Ti2CuGa3 in No. 8 by r2SCAN meta-GGA => Ti 3d partial density of states at the Fermi level per eV per Ti atom 0.79, Cu 3d partial density of states at the Fermi level per eV per Cu atom 0.094, Ga 4s partial density of states at the Fermi level per eV per Ga atom 0.010, Ga 4p partial density of states at the Fermi level per eV per Ga atom 0.087
HfTaB4 in P6/mmm by r2SCAN meta-GGA => Hf 5d partial density of states at the Fermi level per eV per Hf atom 0.32, Ta 5d partial density of states at the Fermi level per eV per Ta atom 0.53, B 2p partial density of states at the Fermi level per eV per B atom 0.084